First-principles data

We ran DFT-PBEsol on Co<sub>3</sub>Au<sub>3</sub>Sn<sub>2</sub> (Amm2) and found that its volume is 16.1 Å³ per atom.
When TiMo (Cmmm) is calculated with PET-MAD-S 1.6 (machine-learned potential), the volume is 16.0 Å³ per atom.